Calculated properties

With SevenNet-l3i5 (machine-learned potential), we obtain for BaTa2S6 (space group P-31m) a single-crystal elastic constant C44 of 9.30 GPa, an isotropic Poisson ratio (VRH) of 0.367, a longitudinal sound velocity v_l (polycrystalline) of 3.259 km s⁻¹, a v_t (polycrystal) of 1.494 km s⁻¹ and a Debye temperature (elastic) of 167.8 K.
With HSE06 hybrid DFT, we obtain for Sc2HfCdC (space group P4/mmm) (on the lattice of Sc2HfInC) a near-Fermi-level density of states (DOS, window half-width ≈ 0.2 eV) of 0.240 states/eV per atom.
With HSE06 hybrid DFT, we obtain for PtPd2 (space group Cmcm) a near-Fermi-level density of states (DOS, window half-width ≈ 0.2 eV) of 1.236 states/eV per atom.
Calculations on Ga5PAsSb3 (space group R3m) (+0.8% biaxial strain in the (10-10) plane) with DFT-LDA yield a calculated E_g of 0.00 eV.
Calculations on ruthenium aluminide (RuAl) (space group P4mm) with mBEEF yield a near-Fermi-level density of states (DOS, window half-width ≈ 0.2 eV) of 0.661 states/eV per atom.
With mBEEF, we obtain for RbAuTe (space group P63/mmc) a formation energy from the elements of -0.86 eV/atom.
With r2SCAN meta-GGA, we obtain for ilmenite-type zinc metagermanate (space group R-3) (+3% biaxial strain in the (11-20) plane) (remark: doubtful: a label or description may not fit the structure that was computed) a low-frequency dielectric constant of 15.8.
Calculations on Sr2Ir2AlSi (space group P4mm) (-1.5% biaxial strain in the (001) plane) with HSE12 yield a near-Fermi-level density of states (DOS, window half-width ≈ 0.2 eV) of 0.487 states/eV per atom.